Calculated properties

Crystal, Symmetry, Case, Functional, Remark, Result, expt.
MgSc2B6, "P6/mmm, hexagonal", -, DFT-PBEsol, -, E_form -0.6 eV/atom, -
Ta3WCu4Al4, "Cm, monoclinic", "Ta-site Nb (Nb_Ta) (next to 7 Al, 5 Cu, 1 Ta and 3 W), substituted fraction x = 1/9", MACE-MPA-0 (machine-learned potential), -, energy of substitution -0.1 eV, -
Pd3In2Sb, -, "(110) film, about 12 Å thick (on the ordered crystal's own axes), with Cd for the outermost In", DFT-r2SCAN, -, mean density of states in a window of roughly ±0.2 eV centred on EF 0.307 states/eV per atom, -
Pt2Te3, "C2/m, monoclinic", "Pt-site Ge (Ge_Pt) (next to 3 Pt and 3 Te), substituted fraction x = 1/12", optB88-vdW, doubtful: it includes the strain energy of another functional's geometry, energy of substitution 1.0 eV, -
Mg2ZnN2(110) surface, "I4/mmm, tetragonal", 13.3-Å-thick slab, DFT (LDA), -, surface energy γ 0.8 J/m^2, -
europium(10-10) surface, "P6_3/mmc, hexagonal", 9.9-Å-thick slab, DFT-PBEsol, -, work function Φ 2.9 eV, "Eu (A2 (bcc), Im-3m): work function = 2.54 eV (thermionic)"
InGaAs2(100) surface, "P-4m2, tetragonal", 6.2-Å-thick slab, r2SCAN+D3(BJ)-ATM, -, electron affinity χ 4.6 eV, -
Cs3RbNa2As2(11-20) surface, "P3m1, trigonal", 5.4-Å-thick slab, DFT-r2SCAN, -, electron affinity χ 1.6 eV, -
MgLaPd2Al, P4/nmm, "(100) surface, 6.4 Å film", DFT-PBEsol, -, surface energy γ 1.2 J/m^2, -
Ag4Al3, -, "film, in (100) orientation,, film thickness ~11 Å, {211}-oriented with respect to the parent cubic axes, Cu in place of the outermost Ag", HSE12s, -, work function Φ 4.4 eV, -
Ca2Mg3Ir, "P6_3/mmc, hexagonal", -, DFT-PBEsol, without LO-TO splitting, top zone-centre optical mode 366 cm-1, -
CdZnGe2As4, "I-4, tetragonal", -, DFT-HSE06, -, computed largest gap near EF 0.708 eV; computed HOMO-LUMO energy gap ΔEHL 0.708 eV, -